Simulation summary

Calculations on CuPt-ordered In₀.₅Ga₀.₅Sb in R3m, #160 with TPSS yield a volume per atom of 32.6 Å^3/atom.